Simulation summary

Task: estimate the scalar-relativistic r2SCAN result for the isolated neutral O–Ag diatomic system (lowest electronic state located, positive if the negative end points away from Ag).
Answer: dipole moment (1.8 Å apart) 4.13 D

Task: estimate the ωB97M-V without VV10//ωB97X-D3(BJ) result for gaseous SiH2(NH2)2 (name: diaminosilane).
Answer: dipole moment 0.74 D

Task: estimate the PBE0-D3(BJ) result for gaseous SiCl2(OMe2).
Answer: dipole moment 5.27 D, HOMO energy -6.57 eV, calculated HOMO-LUMO gap 5.90 eV, zero-point energy 224.4 kJ/mol, standard entropy at 298 K 396 J/(mol K) and harmonic wavenumber of the strongest infrared band 455 cm-1

Task: estimate the ωB97M-V without VV10//ωB97X-D3(BJ) result for gaseous ICl3 (name: iodine trichloride).
Answer: dipole moment 0.31 D